dissociation of adsorbed N₂O into adsorbed N₂ and O on O-precovered Ir(111) (9.7 O atoms per nm²), periodic surface cell of 1.03 square nanometres / rev-vdW-DF2 (remark: this method missed its lab check on clean surfaces' barriers; the layer rearranges into a higher form than its reference, and a lower one may exist; the search may have missed a lower arrangement of the layer) / activation barrier from the adsorbed reactant 0.75 eV / reverse activation barrier from the separately adsorbed products 1.76 eV / energy of the transition state relative to the gas-phase reactant 0.53 eV